[HSE06-D3(BJ)//r²SCAN+rVV10 with a CCSD(T) cluster correction] 2×1-reconstructed silicon (001) surface passivated with hydrogen, reaction GeH3SiH3(g) + H* → GeH3* + SiH4(g) (exchange with a surface group; the molecule's Ge atom gives one of its own H atoms to the leaving group, and takes the surface's) at a surface Ge atom next to Ge, slab area 2.36 nm² per cell (remark: not checked against measurements): pre-reaction adsorption energy (negative = energetically favorable) = -0.49 eV, ΔE from infinitely separated reactants to infinitely separated products = -0.54 eV, pre-desorption reaction energy E_rxn (vs. separated reactants) = -0.74 eV, ΔE_des (gaseous product) = 0.21 eV